Calculated properties

Hg3Ga3Sb2AsTe3 (Cm) / r2SCAN meta-GGA / formation energy: -0.21 eV/atom
Bi₄As₂Se₃S (Cm, #8) / r2SCAN+D4 (remark: doubtful: it includes the strain energy of another functional's geometry) / formation energy: -0.29 eV/atom